Simulation summary

PBE predicts that ordered W0.5Mo0.5SeTe [Pm] (+2% uniaxial strain along [100]) has a near-Fermi-level density of states (DOS, window half-width ≈ 0.4 eV) of 0.329 states/eV per atom.
r²SCAN gives α-Ti3C2Si (+2.4% biaxial strain in the (0001) plane) a near-Fermi-level density of states (DOS, window half-width ≈ 0.4 eV) of 0.300 states/eV per atom.
PBE gives Hf1 Mn2 [P63/mmc] a near-Fermi-level density of states (DOS, window half-width ≈ 0.4 eV) of 1.258 states/eV per atom.
PBE predicts that TaNbP2 [Pmc21] has a near-Fermi-level density of states (DOS, window half-width ≈ 0.4 eV) of 0.247 states/eV per atom and an E − E(Pmm2 ordering) of -0.019 meV per atom.
PBEsol gives GeSi9C4 [Cm] a near-Fermi-level density of states (DOS, window half-width ≈ 0.4 eV) of 0.149 states/eV per atom.
PW91 gives C3 Hf1 Si3 Ta5 [Cm] a near-Fermi-level density of states (DOS, window half-width ≈ 0.4 eV) of 0.401 states/eV per atom.
LDA predicts that Heusler CrFe2Al (remark: doubtful) has a near-Fermi-level density of states (DOS, window half-width ≈ 0.4 eV) of 1.010 states/eV per atom.
LDA gives Mn2Fe3Ni7 [Fmmm] a near-Fermi-level density of states (DOS, window half-width ≈ 0.4 eV) of 1.251 states/eV per atom, a degree of spin polarisation around EF of -0.40 % and a largest single-site spin moment (m_max) of 2.512 μB.